First-principles data

orthorhombic cesium lead bromide (#63) / HSEsol / calculated smallest valence-to-conduction band separation at the same k-point 4.13 eV / crystal density 4.86 g cm⁻³ / ΔE vs. competing phases 50 meV per atom; vs experimental value: CsPbBr3 (orthorhombic, Pnma): density 4.87 g/cm³ (300 K)
tetragonal Rh4CaNaAs4 (#123) / r²SCAN / cell volume per atom 18.8 A^3/atom
triclinic V3Li4O7 (#1) / r²SCAN+U / magnetic moment per atom 0.07 Bohr magnetons per atom
monoclinic potassium amide / GGA-PBE / crystal density 1.63 g cm⁻³ / ΔE vs. competing phases -81 meV per atom / cohesive energy E_c 3.02 eV per atom; vs experimental value: density 1.64 g/cm³ (298 K)